Computed values

1. wurtzite AlN (P63mc), Re on Al's site, charge +2, spin 1, about C3v symmetry, nucleus: N with 3 Al at 1.96 Å and 1 Re at 1.97 Å, 1.97 Å from the atom with the most spin: r2SCAN on HSE06 geometries quadrupole coupling eQVzz/h of ¹⁴N 1.48 MHz, net spin on the atom (in its Voronoi cell) 0.126 electrons